Calculated properties

When OCl2 (I41/amd, No. 141) (at 0.5 gigapascals) is calculated with HSE06+D3, the calculated smallest direct gap is 3.156 eV.
We ran BLYP on L10 VIr (P4/mmm, No. 123) and found that its elastic constant C13 is 187.8 GPa, its elastic constant C33 is 384.0 GPa, its elastic constant C44 is 116.8 GPa, its Poisson's ratio (Hill average) is 0.321, its longitudinal speed of sound in a polycrystal is 5.183 km/s and its transverse speed of sound in a polycrystal is 2.660 km/s.
When Hf3ZrN2Te2 (P3m1, No. 156) is calculated with r²SCAN, the volume is 17 Å³ per atom.
When Cu2HgSnTe4 (Ama2, No. 40) is calculated with GGA-PBEsol, the energy relative to the I-42m order is 11.69 meV/atom.
When V2Ru3Ir3 (R-3m, No. 166) is calculated with optB88-vdW, the density of states within about 0.2 eV of the Fermi level is 0.835 states/eV per atom.
When HfZr2Ru4Ge4 (Immm, No. 71) is calculated with r²SCAN, the bulk modulus is 191 GPa.
When La2Li3AlGe4 (P-4m2, No. 115) is calculated with HSE, the density of states within about 0.2 eV of the Fermi level is 0.073 states/eV per atom.
We ran r²SCAN on SbIn3S6 (P21/m, No. 11) and found that its mean electron effective mass is 0.47 electron masses.
We ran HSE on Ga2Sb4N3P3 (P3m1, No. 156) and found that its calculated band gap is 0.0 eV.
When Ti3Nb2V2N7 (R3m, No. 160) (biaxially strained by +0.75% in the (0001) plane) is calculated with r²SCAN (remark: doubtful), the energy relative to the unstrained cell is 1.510 meV/atom.
We ran HSE on HfIrSn (Pnma, No. 62) (remark: doubtful: it includes the strain energy of another functional's geometry) and found that its formation energy is -0.7 eV per atom.
We ran r²SCAN on Fe5Co3NiPd (Cm, No. 8) (uniaxially strained by +1.5% along [010]) and found that its density of states within about 0.2 eV of the Fermi level is 0.592 states/eV per atom, its spin polarisation near the Fermi level is -58.34 % and its largest spin moment on one atom is 3.057 μB.
When VPdGa (P63/mmc, No. 194) is calculated with PET-OMat-S (machine-learned potential) (remark: not the ground state), the shear modulus (Hill average) is 52.76 GPa, the Young's modulus (Hill average) is 140.3 GPa, the elastic constant C11 is 243.2 GPa, the elastic constant C12 is 123.6 GPa, the elastic constant C13 is 72.83 GPa and the elastic constant C33 is 220.1 GPa.
We ran GGA-PBEsol on Sc4AgGa2In (R-3m, No. 166) and found that its volume is 19 Å³ per atom.
We ran r²SCAN on delafossite YCuO2 (R-3m) (+1.2% biaxial strain in the (10-10) plane) and found that its volume is 16 Å³ per atom.
When CdSnP2 (Pmn21, No. 31) is calculated with GGA-PBEsol (remark: doubtful: it relaxed to a cell whose proportions differ from the given one's by over 8%), the density of states within about 0.4 eV of the Fermi level is 0.073 states/eV per atom and the energy relative to the I-42d order is 55.32 meV/atom.
When ScPd2Ga4 (R-3m, No. 166) (uniaxially strained by +2% along [11-20]) is calculated with PET-OMAD-S (machine-learned potential), the volume is 16 Å³ per atom.
We ran r²SCAN on Pt3Rh3Al2 (Pmmm, No. 47) (with the lattice vectors of Pt3Cu3Al2) and found that its density of states within about 0.2 eV of the Fermi level is 0.726 states/eV per atom.
When BaAuP (I-4m2, No. 119) is calculated with HSE, the calculated band gap is 0.0 eV.
We ran r²SCAN on AgCd2InSe4 (Cm) and found that its mean distance from the Ag site to its 4 nearest neighbours is 2.646 Å.
We ran HSE on Sr2Ca2Sb2S (I4/mmm, No. 139) (+4.5% shear, axes [001] and [110]) and found that its calculated band gap is 1.4 eV.
When Rb2AgCrI6 (P-3m1, No. 164) (alternating spin-up and spin-down (10-11) planes) is calculated with GGA-PBEsol, the volume is 38 Å³ per atom.
When Ba2SnTe3 (C2/c, No. 15) (biaxially strained by +0.75% in the (001) plane) is calculated with HSE, the calculated band gap is 2.3 eV.
When CsH (Pm-3m, No. 221) (+3% (111) biaxial strain, out-of-plane dimension fixed) is calculated with GW (G0W0@PBE), the calculated band gap is 4.4 eV. When CsH (Fm-3m) is measured, the band gap is 4.4 eV (at zero pressure).
We ran HSE on Sc3Rh2Pt (P4/mmm) (-2% biaxial strain in the (001) plane) and found that its calculated band gap is 0.0 eV.
When NbRhCu4 (F-43m, No. 216) is calculated with r²SCAN, the lattice constant a is 6.727 Å, the density is 9.821 g/cm³ and the mean distance to the nearest neighbour is 2.510 Å.
When C28H26Si2 (P-1, No. 2) is calculated with GLLB-SC, the calculated band gap is 1.7 eV.
When Ti2Ir2In (P4/mbm, No. 127) is calculated with vdW-DF-cx, the density of states within about 0.2 eV of the Fermi level is 0.681 states/eV per atom.
When Rb2Li2ZrS4 (C2, No. 5) is calculated with r²SCAN (remark: doubtful: it includes the strain energy of another functional's geometry), the energy relative to the C222 order with 100% unlike pairs is 119.3 meV/atom.
When MgNiGaO4 (Imma, No. 74) is calculated with r²SCAN, the density of states within about 0.4 eV of the Fermi level is 0.135 states/eV per atom and the spin polarisation near the Fermi level is 99.48 %.
When PdAu2In (P3m1, No. 156) (uniaxially strained by -0.75% along [11-20]) is calculated with MACE-MPA-0 (machine-learned potential), the volume is 19 Å³ per atom.
When NbRuGe (P-6m2, No. 187) is calculated with HSE, the elastic Debye temperature is 428.1 K.